Computed values

Within DFT-HSE06, an H at an O vacancy site in amorphous In Sb oxide with In and Sb in the atomic ratio 5:1 (mean across sites) (remark: a learned potential made the glass; not checked against measurements; leaves out levels buried in the valence band, so may be too shallow; some of its traps are shallow in r2SCAN, and may ionise in a larger cell) is found to have an occupied KS defect level relative to the CBM, charge state -1 of -0.86 eV.
Within HSE06 (relaxed in HSE06), interstitial H in amorphous In-Mg-Zn oxide (In:Mg:Zn = 3:1:2) (mean over sites) (remark: a learned potential made the glass; not checked against measurements; leaves out levels buried in the valence band, so may be too shallow; some of its traps are shallow in r2SCAN, and may ionise in a larger cell) is found to have an occupied Kohn–Sham defect level relative to the CBM, q = -1, hydroxyl beside two trapped electrons of -0.89 eV.
Within DFT-HSE06, an O vacancy holding one H in amorphous In-Si oxide (In:Si = 5:1) (mean over 5 sites with 4 In around the site) (remark: a learned potential made the glass; not checked against measurements; leaves out levels buried in the valence band; some of its traps are shallow in r2SCAN, and may ionise in a larger cell) is found to have an occupied KS defect level relative to the CBM, charge state -1 of -0.62 eV.
Within DFT-HSE06, an O vacancy in amorphous In-W-Zn oxide (In:W:Zn = 3:1:2) (mean over 3 sites with 2 In around the O site) (remark: a learned potential made the glass; probably too shallow; leaves out levels buried in the valence band; some of its traps are shallow in r2SCAN, and may ionise in a larger cell) is found to have an occupied KS defect level relative to the CBM, charge state 0 of -1.44 eV.